Computed values

film of apatite Ca5P3O12F(11-20) on monoclinic Ba3P14(011)
functional: r²SCAN+rVV10 with HSE06 band edges
valence band lineup (Ca5P3O12F measured from Ba3P14): -2.90 eV
conduction band lineup (Ca5P3O12F measured from Ba3P14): 2.21 eV

orthorhombic IrGe(011)/cubic PbSe(110) interface
functional: r²SCAN+rVV10 with HSE06 band edges
remark: this method failed a lab check: a barrier's change between two metals on one substrate
p-type Schottky barrier: 0.446 eV

R-3c Ti2O3(0001) on F-43m ZnTe(110), fit 3
functional: r²SCAN+rVV10
shortest nearest-neighbor distance across the interface: 2.54 angstrom
interface dipole potential: -1.12 eV

Pnnm CaCl2(100) on P63/mmc MoSe2(0001)
functional: r²SCAN+rVV10
interfacial work of separation: 0.134 J m-2
shortest nearest-neighbor distance across the interface: 3.36 angstrom
interface dipole potential: 0.206 eV

cubic ScPt(111)/trigonal La2O3(0001) interface
functional: r²SCAN+rVV10 with HSE06 band edges
remark: this method failed a lab check: a barrier's change between two metals on one substrate
n-type Schottky barrier: 1.76 eV
p-type Schottky barrier: 3.51 eV

Fd-3m Si(110) on P42/mnm NiF2(110), fit 2
functional: r²SCAN+rVV10 with HSE06 band edges
valence band lineup (Si measured from NiF2): 3.34 eV
conduction band lineup (Si measured from NiF2): -1.53 eV

orthorhombic SrZnO2(001) on top of hexagonal MoSe2(0001)
functional: r²SCAN+rVV10
interfacial work of separation: 0.551 J m-2
shortest nearest-neighbor distance across the interface: 2.99 angstrom
interface dipole potential: -0.260 eV

orthorhombic CrB(010) on top of hexagonal TaSi2(0001), lattice match 2
functional: r²SCAN+rVV10
interfacial work of separation: 5.04 J m-2
shortest nearest-neighbor distance across the interface: 2.31 angstrom
work function difference (CrB minus TaSi2): 0.0691 eV

I4/mmm Mn3Ga(100) on Fm-3m Ni(100), fit 2
functional: r²SCAN+rVV10
interfacial work of separation: 4.08 J m-2
shortest nearest-neighbor distance across the interface: 2.28 angstrom
work function difference (Mn3Ga minus Ni): -0.441 eV

film of rhombohedral Ba3W2O9(01-12) on tetragonal CuGaS2(110)
functional: r²SCAN+rVV10 with HSE06 band edges
valence band lineup (Ba3W2O9 measured from CuGaS2): -2.71 eV
conduction band lineup (Ba3W2O9 measured from CuGaS2): 0.0286 eV

Fm-3m Pd(111) on C2/c CaGa4O7(100)
functional: r²SCAN+rVV10
shortest nearest-neighbor distance across the interface: 2.06 angstrom
interface dipole potential: -0.459 eV

V3Os on amorphous Al2O3
functional: r²SCAN
remark: a learned potential made the glass
work function of the separated electrode: 3.94 eV
W_sep (unrelaxed): 2.72 J m-2

Pm-3m SrTiO3(100) on P-43m Cu3VSe4(100)
functional: r²SCAN+rVV10
shortest nearest-neighbor distance across the interface: 1.82 angstrom

Nb2Mo [I4/mmm]
functional: r²SCAN+rVV10
adhesion energy per unit area on MgO(001) at the r²SCAN+rVV10 level: 0.87 J m-2

cubic BeSe(110) on top of cubic Rb2TeCl6(110)
functional: r²SCAN+rVV10
interfacial work of separation: 0.308 J m-2
shortest nearest-neighbor distance across the interface: 2.23 angstrom
interface dipole potential: 1.35 eV

monolayer ScOBr stacked on monolayer WSe2
functional: r²SCAN+rVV10 with HSE06 band edges
remark: this method failed a lab check: barrier for holes
valence band lineup (WSe2 measured from ScOBr): 2.90 eV